gas-phase abstraction MoH2Cp2 + NH2 → MoHCp2 + NH3
functional: transition-state theory with Eckart tunneling on r2SCAN-D4//ωB97X-D3(BJ)
remark: not checked against measurements; overstated, as the saddle lies below the reactants
log10 of the rate constant in cm³ molecule⁻¹ s⁻¹ (100 °C, high-pressure limit): -10.8
log10 of the rate constant in cm³ molecule⁻¹ s⁻¹ (200 °C, high-pressure limit): -11.1
log10 of the rate constant in cm³ molecule⁻¹ s⁻¹ (300 °C, high-pressure limit): -11.3
log10 of the rate constant in cm³ molecule⁻¹ s⁻¹ (400 °C, high-pressure limit): -11.4

the gas-phase reaction HF + Si(NH2)(OSiH3)3 → NH3 + SiF(OSiH3)3, second reactant: a molecular model of an amino group on oxide; surface modeled: silicon oxynitride
functional: transition-state theory with Eckart tunneling on PW6B95-D3(BJ)//ωB97X-D3(BJ)
remark: not checked against measurements; overstated, as the saddle lies below the reactants
log10 of the rate constant in cm³ molecule⁻¹ s⁻¹ (100 °C, high-pressure limit): -16.2
log10 of the rate constant in cm³ molecule⁻¹ s⁻¹ (200 °C, high-pressure limit): -15.9
log10 of the rate constant in cm³ molecule⁻¹ s⁻¹ (300 °C, high-pressure limit): -15.6
log10 of the rate constant in cm³ molecule⁻¹ s⁻¹ (400 °C, high-pressure limit): -15.4

protonolysis reaction Ni(CH2CHCH2)2(g) + HCOOH(g) → Ni(CH2CHCH2)(HCOO)(g) + CH3CHCH2(g)
functional: transition-state theory with Eckart tunneling on r2SCAN-D4//ωB97X-D3(BJ)
remark: the same calculation in ωB97M-V missed its lab check on rates
log10 of the rate constant in cm³ molecule⁻¹ s⁻¹ (100 °C, high-pressure limit): -15.1
log10 of the rate constant in cm³ molecule⁻¹ s⁻¹ (200 °C, high-pressure limit): -15.0
log10 of the rate constant in cm³ molecule⁻¹ s⁻¹ (300 °C, high-pressure limit): -14.9
log10 of the rate constant in cm³ molecule⁻¹ s⁻¹ (400 °C, high-pressure limit): -14.8

gas-phase reaction Al(CH3)3 + Si(OH)(NH2)3 → Al(OSi(NH2)3)(CH3)2 + CH4, second reactant: a molecular model of a silanol on nitride; surface modeled: silicon nitride
functional: transition-state theory with Eckart tunneling on r2SCAN-D4//ωB97X-D3(BJ)
remark: not checked against measurements; overstated, as the saddle lies below the reactants
log10 of the rate constant in cm³ molecule⁻¹ s⁻¹ (100 °C, high-pressure limit): -9.6
log10 of the rate constant in cm³ molecule⁻¹ s⁻¹ (200 °C, high-pressure limit): -10.4
log10 of the rate constant in cm³ molecule⁻¹ s⁻¹ (300 °C, high-pressure limit): -11.3
log10 of the rate constant in cm³ molecule⁻¹ s⁻¹ (400 °C, high-pressure limit): -11.8